MnFe₃Al₈ [#21] was studied in r²SCAN, where its density equals 4.54 g/cm³, its energy above competing phases equals 56 meV/atom, its cohesive energy equals 4.03 eV/atom and its states at Fermi level equals 0.20 per eV per atom.
Within r²SCAN, Mn₅Fe₂S₈ [#139] is found to have a density of 4.11 g/cm³, an energy above competing phases of 102 meV/atom, a cohesive energy of 4.10 eV/atom and a states at Fermi level of 0.24 per eV per atom.
CaTaWC [#38] (NM calculation) was studied in r²SCAN, where its density equals 8.91 g/cm³, its cohesive energy equals 6.60 eV/atom and its states at Fermi level equals 0.628 per eV per atom.
Within r2SCAN+rVV10, Ni4Co3V9B18N18Cl32 [P3m1] is found to have a density of 2.96 g/cm³, an energy above competing phases of 25 meV/atom and a cohesive energy of 5.24 eV/atom.
MnFeN2 [I-42d] was studied in PBEsol, where its density equals 6.29 g/cm³, its energy above competing phases equals 2 meV/atom and its states at Fermi level equals 0.70 per eV per atom.
Fe₃GaAl₂ [#47] was studied in r²SCAN, where its density equals 6.38 g/cm³, its energy above competing phases equals 47 meV/atom, its cohesive energy equals 4.17 eV/atom and its states at Fermi level equals 0.22 per eV per atom.
Ag₂MgHfO₄ [#58] was studied in r²SCAN, where its density equals 7.39 g/cm³, its energy above competing phases equals 8 meV/atom and its cohesive energy equals 5.36 eV/atom.
Within r²SCAN, Mo₅Si₂ [#3] is found to have a density of 8.75 g/cm³, an energy above competing phases of 49 meV/atom, a cohesive energy of 5.66 eV/atom and a states at Fermi level of 0.46 per eV per atom.
Within r²SCAN, MnInO₃ [#160] is found to have a density of 6.27 g/cm³, an energy above competing phases of 24 meV/atom and a cohesive energy of 4.78 eV/atom.
YNiHfN3 [C2] was studied in r²SCAN, where its density equals 8.73 g/cm³, its energy above competing phases equals 11 meV/atom and its cohesive energy equals 6.30 eV/atom.
Sc₂Zr₃O₄N₂I₄ [#164] was studied in r2SCAN+rVV10, where its density equals 5.71 g/cm³, its energy above competing phases equals 76 meV/atom and its cohesive energy equals 6.03 eV/atom.
In the lab, CdPo (F-43m) shows a density of 7.2 g/cm³ (sphalerite). Within r²SCAN, CdPo [#216] is found to have a density of 6.93 g/cm³, an energy above competing phases of -220 meV/atom, a cohesive energy of 1.99 eV/atom and a states at Fermi level of 0.00 per eV per atom.
Within r²SCAN, ordered Ba₀.₅Ca₀.₅SnSb₂ [#11] is found to have a density of 5.53 g/cm³, an energy above competing phases of 50 meV/atom, a cohesive energy of 3.18 eV/atom and a states at Fermi level of 0.04 per eV per atom.
Within r²SCAN, LaNiB [Cmce] is found to have a density of 6.83 g/cm³, an energy above competing phases of 16 meV/atom, a cohesive energy of 5.34 eV/atom and a states at Fermi level of 0.72 per eV per atom.
Zn₃Fe₂SiS₈ [#4] was studied in r²SCAN, where its density equals 3.43 g/cm³, its energy above competing phases equals 41 meV/atom and its cohesive energy equals 3.74 eV/atom.
When Sc2Te3 (Sc2Te3 type, rhombohedral, R-3m) is measured, the density is 5.26 g/cm³ (298 K). When Sc2Te3 (phase not stated) is measured, the cohesive energy is 4.38 eV per atom (heats of formation). Within r²SCAN, Sc2Te3 [R-3c] is found to have a density of 5.14 g/cm³, an energy above competing phases of 36 meV/atom and a cohesive energy of 4.38 eV/atom.
Zn₃CoTe₅ [#4] was studied in r2SCAN+rVV10, where its density equals 6.20 g/cm³, its energy above competing phases equals 57 meV/atom, its cohesive energy equals 2.87 eV/atom and its states at Fermi level equals 0.05 per eV per atom.
Within r2SCAN+U, CoPd2F6 [P42/mnm] is found to have a density of 5.37 g/cm³ and an energy above competing phases of 12 meV/atom.
Ni2Cu [Immm] was studied in r²SCAN, where its density equals 9.27 g/cm³, its energy above competing phases equals 60 meV/atom, its cohesive energy equals 4.34 eV/atom and its states at Fermi level equals 1.15 per eV per atom.
ZrIBr [R3m] was studied in r2SCAN+D4, where its density equals 5.81 g/cm³ and its energy above competing phases equals 41 meV/atom.
Within r²SCAN, TbIrH₃ [#63] is found to have a density of 11.58 g/cm³, an energy above competing phases of -70 meV/atom and a states at Fermi level of 0.08 per eV per atom.
Within r2SCAN+rVV10, YZr4O3N3I4 [Pmm2] is found to have a density of 5.35 g/cm³, an energy above competing phases of 109 meV/atom and a cohesive energy of 6.06 eV/atom.
Within r2SCAN+rVV10, PAt₃O₄ [#66] is found to have a density of 5.42 g/cm³, an energy above competing phases of 140 meV/atom and a states at Fermi level of 0.28 per eV per atom.
Fe2SiO5 [I41/amd] was studied in r²SCAN, where its density equals 4.06 g/cm³, its energy above competing phases equals 85 meV/atom and its cohesive energy equals 5.63 eV/atom.
In5AlO4 [R-3m] was studied in r²SCAN, where its density equals 6.84 g/cm³, its energy above competing phases equals 203 meV/atom, its cohesive energy equals 4.09 eV/atom and its states at Fermi level equals 0.15 per eV per atom.
Within r²SCAN, Rh3CuAl4 [P4/mmm] is found to have a density of 7.58 g/cm³, an energy above competing phases of 23 meV/atom, a cohesive energy of 5.26 eV/atom and a states at Fermi level of 0.20 per eV per atom.
Within r²SCAN, YMo₂N₅ [#62] is found to have a density of 5.18 g/cm³, an energy above competing phases of 107 meV/atom and a cohesive energy of 5.67 eV/atom.
Within r2SCAN+rVV10, NiHfTe₄ [#31] is found to have a density of 7.54 g/cm³, an energy above competing phases of 65 meV/atom, a cohesive energy of 4.15 eV/atom and a states at Fermi level of 0.38 per eV per atom.
Within r²SCAN, YSi₂N₃ [#62] is found to have a density of 4.07 g/cm³, an energy above competing phases of 68 meV/atom and a cohesive energy of 6.02 eV/atom.
Rb4Pd2O(AsO4)2 [P42/m] was studied in vdW-DF-cx, where its density equals 4.63 g/cm³ and its energy above competing phases equals 91 meV/atom.
In₃SnO₆ [#148] was studied in r²SCAN, where its density equals 6.88 g/cm³, its energy above competing phases equals 107 meV/atom, its cohesive energy equals 4.45 eV/atom and its states at Fermi level equals 0.09 per eV per atom.
YFeAl₂ [#63] was studied in r²SCAN, where its density equals 4.47 g/cm³, its energy above competing phases equals 105 meV/atom, its cohesive energy equals 4.32 eV/atom and its states at Fermi level equals 0.55 per eV per atom.